Computed values

Formula & Symmetry & Case & Functional & IP [eV] \\
\hline
B4PAs2Sb & Cm & (010) surface, 3.4 Å film & r²SCAN & 5.52 \\